Computed values

Calculations on the (110) surface of NbAs (niobium arsenide) (I4$_{1}$md) (4.8 Å film) with DFT (LDA) yield a γ$_{surf}$ of 1.9 J m⁻².
Calculations on the (0001) surface of AgTi$_{3}$ (P6$_{3}$/mmc) (4.8 Å film) with PET-OMAD-S (machine-learned potential) yield a γ$_{surf}$ of 1.8 J m⁻².
Calculations on the (11$\bar{2}$0) surface of ZnHgSe$_{2}$ (R3m) (6.3 Å film) with SevenNet-l3i5 (machine-learned potential) yield a γ$_{surf}$ of 0.2 J m⁻².
With DFT-PBEsol, we obtain for the (11-20) surface of In2NAs (P3m1) (7.7 Å film) a γ$_{surf}$ of 0.3 J m⁻².